First-principles data

With ωB97X-D3(BJ), we obtain for the transition state of the gas-phase protolysis MoBr4 + (CH3)2NNH2 → Mo(CH3N(CH3)NH)Br3 + HBr (triplet path) a magnitude of the imaginary vibrational frequency of 247 cm⁻¹, a Hirshfeld charge of the first reactant fragment of -0.22 e and a net spin population on the first reactant fragment of 1.95. With ωB97X-D3(BJ), we obtain for the transition state of the gas-phase ligand exchange Ir(acac)(cod) + Al(CH3)2Cl → Ir(cod)Cl + Al(acac)(CH3)2 (singlet path, step 2 of 2; acac: acetylacetonate, cod: 1,5-cyclooctadiene) a magnitude of the imaginary vibrational frequency of 87 cm⁻¹ and a Hirshfeld charge of the first reactant fragment of 0.17 e. Calculations on the transition state of the gas-phase protolysis TaBr2Cl3 + HCl → TaBrCl4 + HBr (singlet path) with ωB97X-D3(BJ) yield a magnitude of the imaginary vibrational frequency of 546 cm⁻¹ and a Hirshfeld charge of the first reactant fragment of 0.00 e. With ωB97X-D3(BJ), we obtain for the transition state of the gas-phase protolysis InCp + N2H4 → In(NH2NH) + CpH (singlet path) a magnitude of the imaginary vibrational frequency of 816 cm⁻¹ and a Hirshfeld charge of the first reactant fragment of 0.08 e. With ωB97X-D3(BJ), we obtain for the saddle point for gas-phase formation of Rh(SiHF2)(CO)4 from RhH(CO)4 and SiF2 by insertion (singlet reaction channel) a magnitude of the imaginary vibrational frequency of 340 cm⁻¹, a r_C–Si (extra reactant–reactant bond) of 2.15 angstrom, a C-Si Mayer bond order (extra bond between the reactants) of 0.65, a r_O–Si (extra reactant–reactant bond) of 3.01 angstrom, an O-Si Mayer bond order (extra bond between the reactants) of 0.12 and a Hirshfeld charge of the first reactant fragment of 0.06 e. With ωB97X-D3(BJ), we obtain for TS(VOCl3 + SiH2Cl2 → V(SiH2ClO)Cl4, gas-phase addition) (singlet reaction channel) a magnitude of the imaginary vibrational frequency of 170 cm⁻¹ and a Hirshfeld charge of the first reactant fragment of 0.04 e. With ωB97X-D3(BJ), we obtain for the transition state of the gas-phase abstraction Co(EtCp)2 + H → Co(cyclo[C(CH2CH2)CHCHCHCH])(EtCp) + H2 (reaction in the triplet state) a magnitude of the imaginary vibrational frequency of 1357 cm⁻¹, a Hirshfeld charge of the first reactant fragment of 0.04 e and a net spin population on the first reactant fragment of 1.61. Calculations on the transition state of the gas-phase oxidative addition Rh(hfac)(CO) + CH3CH2I → Rh(C2H5)(hfac)I(CO) (singlet path; hfac: hexafluoroacetylacetonate) with ωB97X-D3(BJ) yield a magnitude of the imaginary vibrational frequency of 295 cm⁻¹ and a Hirshfeld charge of the first reactant fragment of -0.11 e. Calculations on the proton-transfer transition state of the gas-phase ligand exchange ZrCl4 + (CH3)3CNH2 → Zr((CH3)3CNH)Cl3 + HCl (singlet reaction channel) with ωB97X-D3(BJ) yield a magnitude of the imaginary vibrational frequency of 122 cm⁻¹ and a Hirshfeld charge of the first reactant fragment of -0.08 e. Calculations on the second transition state in the aqueous cleavage of the Mo-O bond of MoO2(OH)-OMoO2OH (a cluster model of MoO3) by HO2⁻ (keeping its O-O bond) (3 further explicit waters, etchant at 1 mol/L, a path on which the metal first binds the new group; at this point: H transfer) with B3LYP-D4/C-PCM yield a magnitude of the imaginary vibrational frequency of 413 cm⁻¹. With ωB97X-D3(BJ), we obtain for the transition state of the gas-phase protolysis RhCp(CO)2 + CH3CH2OH → Rh(CH3CH2O)(CO)2 + CpH (singlet path) a magnitude of the imaginary vibrational frequency of 729 cm⁻¹ and a Hirshfeld charge of the first reactant fragment of 0.13 e. Calculations on the transition state for the gas-phase protolysis reaction Mo(CH3O)2Cl3 + CH3OH → Mo(CH3O)3Cl2 + HCl (on the doublet potential energy surface) with ωB97X-D3(BJ) yield a magnitude of the imaginary vibrational frequency of 90 cm⁻¹, a Hirshfeld charge of the first reactant fragment of 0.05 e and a net spin population on the first reactant fragment of 0.93. With ωB97X-D3(BJ), we obtain for the transition state of the gas-phase protolysis Ru(CH3)Cp(CO)2 + HBr → RuCpBr(CO)2 + CH4 (2-step reaction in the singlet state, step 2) a magnitude of the imaginary vibrational frequency of 74 cm⁻¹, a r_Ru–H (extra reactant–reactant bond) of 2.01 angstrom, a Ru-H Mayer bond order (extra bond between the reactants) of 0.15, a r_C–Br (extra reactant–reactant bond) of 2.64 angstrom, a C-Br Mayer bond order (extra bond between the reactants) of 0.25 and a Hirshfeld charge of the first reactant fragment of 0.49 e. Calculations on the transition state of the gas-phase ligand exchange SiF4 + Si(CH3)3(N(CH3)2) → SiF3N(CH3)2 + SiF(CH3)3 (singlet reaction channel) with ωB97X-D3(BJ) yield a magnitude of the imaginary vibrational frequency of 136 cm⁻¹ and a Hirshfeld charge of the first reactant fragment of -0.21 e.